{"compound": "C10H12INO6S", "space_group": "P1", "method": "r2SCAN+rVV10", "mean C Bader volume [Å^3]": 9.8, "mean H Bader volume [Å^3]": 5.8, "mean O Bader volume [Å^3]": 16.6, "mean N Bader volume [Å^3]": 13.5, "mean S Bader volume [Å^3]": 5.4, "mean I Bader volume [Å^3]": 18.0}
{"compound": "C20H14Cl2", "space_group": "P21/c", "method": "r2SCAN with spin–orbit coupling", "r²SCAN energy gap with spin-orbit interaction [eV]": 2.56}
{"compound": "Mg5Rh2", "space_group": "R-3m", "method": "r2SCAN", "optical reflectivity R at 450 nm [%]": 49, "optical reflectivity R at 550 nm [%]": 53, "optical reflectivity R at 633 nm [%]": 59, "optical reflectivity R at 650 nm [%]": 60}
{"compound": "Ba₃ZnIn", "space_group": "Cmcm, no. 63", "method": "r2SCAN+rVV10", "magnetic moment [Bohr magnetons per atom]": 0.0}
{"compound": "Na₃MnRh₃S₈", "space_group": "R3̄m, no. 166", "method": "r2SCAN shifted to the HSE06 gap", "long-wavelength limit of the optical refractive index n_∞": 3.09, "high-frequency relative permittivity": 9.54, "589 nm refractive index": 3.73, "Δn (long-wavelength limit)": 0.656, "Δn(589 nm)": 1.367, "lowest photon energy with direct absorption coefficient α_dir ≥ 1 μm⁻¹ [eV]": 1.43}
{"compound": "Ti₃Ni₄Ge₂Si₂", "space_group": "Immm, no. 71", "method": "r2SCAN", "CIELAB lightness L*": 78, "a* value": 1, "colour coordinate b*": 6, "CIELAB chroma C*": 6}
{"compound": "Rb₂SiTeSeS", "space_group": "C2/m, no. 12", "method": "r2SCAN+rVV10", "minimum Si–S interatomic distance [angstrom]": 2.20, "minimum Si–Se interatomic distance [angstrom]": 2.22, "minimum Si–Te interatomic distance [angstrom]": 2.46, "minimum Rb–Se interatomic distance [angstrom]": 3.44}
{"compound": "Ca₃Si₂O₇", "space_group": "P2₁/c, no. 14", "method": "r2SCAN", "C11 [GPa]": 171, "C12 [GPa]": 64.7, "C13 [GPa]": 68.5, "C22 [GPa]": 153, "C23 [GPa]": 59.7, "C33 [GPa]": 133}
{"compound": "LaZrSn", "space_group": "P4/nmm, no. 129", "method": "r2SCAN", "E_f [eV atom⁻¹]": -0.7}
{"compound": "Pd₁₄AuIn", "space_group": "Amm2, no. 38", "method": "r2SCAN", "Pd-4d N(E_F) per eV per Pd atom": 1.20, "Au-5d N(E_F) per eV per Au atom": 0.22, "In-5s N(E_F) per eV per In atom": 0.10, "In-5p N(E_F) per eV per In atom": 0.18}
{"compound": "CsYMnSe₃", "space_group": "Cmcm, no. 63", "method": "r2SCAN+rVV10", "average partial charge on cesium by Bader partitioning [e]": 0.81, "average partial charge on yttrium by Bader partitioning [e]": 1.96, "average partial charge on manganese by Bader partitioning [e]": 1.03, "average partial charge on selenium by Bader partitioning [e]": -1.26}
{"compound": "Ni₅Pt", "space_group": "P4/mmm, no. 123", "method": "r2SCAN", "Ni spin moment magnitude (with SOC) [μ_B]": 0.84, "Pt spin moment magnitude (with SOC) [μ_B]": 0.28, "total spin moment (SOC included) [μB per formula unit]": 4.12}
{"compound": "YAg₅Se₄", "space_group": "Immm, no. 71", "method": "r2SCAN", "minimum Ag–Se interatomic distance [angstrom]": 2.66, "minimum Y–Se interatomic distance [angstrom]": 2.91}
{"compound": "KCuS", "space_group": "Pnma, no. 62", "method": "HSE06", "computed minimum direct energy gap [eV]": 2.98, "computed band gap including spin-orbit coupling [eV]": 2.93}
{"compound": "Ni21Sn2B6", "space_group": "Fm-3m", "method": "r2SCAN", "volume scaling exponent of the magnetic moment": 2.87, "bulk modulus B [GPa]": 235}
{"compound": "Ra₂LuCmO₆", "space_group": "Fm3̄m, no. 225", "method": "HSE06", "computed spin-resolved band gap (one channel) [eV]": 5.48}